Computed values

Crystal; Symmetry; Case; Theory; Energy per 12-atom cell above the magnetic state with local moments of up to 0.12 μB totaling 0.24 μB [eV]
Ta2N; P-3m1; free-standing 0.65 nm diameter [0001] nanowire, 12 atoms per repeat, as Ta8N4, in a competing spin state with moments of up to 0.18 μB that sum to 0.72 μB; RPBE on rescaled r2SCAN geometries; 0.031